formula	space group	functional	result	experiment
AuCl	I4_1/amd	r2SCAN	mass per unit volume 7.46 g/cm^3; E_hull (compound itself excluded from the hull) -20 meV per atom; cohesive energy Ec 2.68 eV per atom	density 7.6 g/cm³, cohesive energy 526 kJ/mol (heats of formation)
BaCaTe2	P4/nmm	r²SCAN+rVV10	mass per unit volume 4.73 g/cm^3; E_hull (compound itself excluded from the hull) 61 meV per atom; cohesive energy Ec 4.32 eV per atom	-
Fe2KNaO4	P2_1	PBE	mass per unit volume 3.29 g/cm^3; E_hull (compound itself excluded from the hull) 7 meV per atom; cohesive energy Ec 4.55 eV per atom	-
F7HgY2	C2/m	PBE	mass per unit volume 6.02 g/cm^3; E_hull (compound itself excluded from the hull) 49 meV per atom; cohesive energy Ec 5.15 eV per atom	-
NbCI	Pmmn	r²SCAN+D3	mass per unit volume 5.59 g/cm^3; DOS at the Fermi level 0.01 per eV per atom	-
inverse perovskite Er3InN	-	PBE	mass per unit volume 9.72 g/cm^3; E_hull (compound itself excluded from the hull) -92 meV per atom; DOS at the Fermi level 0.38 per eV per atom	-
CeCoSi2	Cmcm	r2SCAN	mass per unit volume 6.38 g/cm^3; E_hull (compound itself excluded from the hull) -20 meV per atom; cohesive energy Ec 5.24 eV per atom; DOS at the Fermi level 0.78 per eV per atom	-
BCa2N5	Pmmm	r2SCAN	mass per unit volume 2.31 g/cm^3; E_hull (compound itself excluded from the hull) 58 meV per atom; cohesive energy Ec 5.12 eV per atom	-
BaAl2O4	P6322	r2SCAN	mass per unit volume 4.07 g/cm^3; cohesive energy Ec 6.26 eV per atom	BaAl2O4 (P63): density 3.99 g/cm³
Cl3NY2	Ibam	r²SCAN+rVV10	mass per unit volume 3.87 g/cm^3; E_hull (compound itself excluded from the hull) 18 meV per atom; cohesive energy Ec 5.42 eV per atom	-
TlGaSe2	I-4m2	r2SCAN	mass per unit volume 6.81 g/cm^3; E_hull (compound itself excluded from the hull) 59 meV per atom; cohesive energy Ec 3.13 eV per atom	TlGaSe2 (C2/c): density 6.4 g/cm³
Y(CO3)(OH)·H2O	Cc	r²SCAN+rVV10	mass per unit volume 3.19 g/cm^3; E_hull (compound itself excluded from the hull) 24 meV per atom; cohesive energy Ec 5.30 eV per atom	-
As2BaCoFe	I-4m2	r2SCAN	mass per unit volume 6.43 g/cm^3; E_hull (compound itself excluded from the hull) 47 meV per atom; cohesive energy Ec 4.08 eV per atom; DOS at the Fermi level 0.39 per eV per atom	-
Au2ClCs3	P-3m1	r2SCAN	mass per unit volume 6.04 g/cm^3; E_hull (compound itself excluded from the hull) 14 meV per atom; cohesive energy Ec 2.67 eV per atom	-
LiMoO6Os	P4_2nm	r2SCAN	mass per unit volume 6.62 g/cm^3; E_hull (compound itself excluded from the hull) 47 meV per atom; cohesive energy Ec 5.34 eV per atom	-
F5Mn2Na	P-1	r2SCAN	mass per unit volume 3.67 g/cm^3; E_hull (compound itself excluded from the hull) 21 meV per atom; cohesive energy Ec 4.39 eV per atom	-
HNdO2	P2_1	r2SCAN	mass per unit volume 5.87 g/cm^3; E_hull (compound itself excluded from the hull) -27 meV per atom	HNdO2 (monoclinic, P21/m): density 5840 kg/m³
Bi3Ca4Cs	P4/mmm	r²SCAN+rVV10	mass per unit volume 4.52 g/cm^3; E_hull (compound itself excluded from the hull) 126 meV per atom; cohesive energy Ec 3.04 eV per atom	-
Ga4Nb4Ni5	P-43m	PBE	mass per unit volume 7.94 g/cm^3; cohesive energy Ec 5.11 eV per atom; DOS at the Fermi level 0.39 per eV per atom	-
MnNbSi	P-62m	r2SCAN	mass per unit volume 6.77 g/cm^3; E_hull (compound itself excluded from the hull) 15 meV per atom	-
F7KMo2	P2/m	r2SCAN	mass per unit volume 3.48 g/cm^3; cohesive energy Ec 4.53 eV per atom	-
CrVAsBr2	P-3m1	r²SCAN+rVV10	mass per unit volume 5.22 g/cm^3; E_hull (compound itself excluded from the hull) 76 meV per atom; cohesive energy Ec 3.80 eV per atom	-
Dy2S2Te	Immm	r2SCAN	mass per unit volume 5.70 g/cm^3; E_hull (compound itself excluded from the hull) -2 meV per atom	-
NaS2Sc	R-3m	PBE	mass per unit volume 2.69 g/cm^3; E_hull (compound itself excluded from the hull) -145 meV per atom; cohesive energy Ec 4.59 eV per atom	-
B3C3Fe23	R3m	r2SCAN	mass per unit volume 7.55 g/cm^3; E_hull (compound itself excluded from the hull) 61 meV per atom; cohesive energy Ec 5.14 eV per atom; DOS at the Fermi level 0.64 per eV per atom	-
cotunnite Cl2Pb	Pnma	PBE	mass per unit volume 5.46 g/cm^3; cohesive energy Ec 3.13 eV per atom	density 5.85 g/cm³ (293 K), cohesive energy 191 kcal/mol (298 K)
Br6Cs3Lu	R-3c	PBE	mass per unit volume 3.75 g/cm^3; E_hull (compound itself excluded from the hull) -20 meV per atom; cohesive energy Ec 3.34 eV per atom	-
CrF3	R-3	r²SCAN+U	mass per unit volume 3.46 g/cm^3; E_hull (compound itself excluded from the hull) 92 meV per atom	CrF3 (R-3c): density 3.78 g/cm³
KIrAs	P4/nmm	optB86b-vdW	mass per unit volume 6.18 g/cm^3; E_hull (compound itself excluded from the hull) 22 meV per atom; DOS at the Fermi level 0.55 per eV per atom	-
F4FeNa2	Pbam	r2SCAN	mass per unit volume 3.45 g/cm^3; E_hull (compound itself excluded from the hull) 27 meV per atom; cohesive energy Ec 4.20 eV per atom	-
BBe2FO3	R-3c	r2SCAN	mass per unit volume 2.24 g/cm^3; E_hull (compound itself excluded from the hull) -73 meV per atom; cohesive energy Ec 6.32 eV per atom	-
LiMnO12Re3	Pm	PBE+U	mass per unit volume 3.37 g/cm^3	-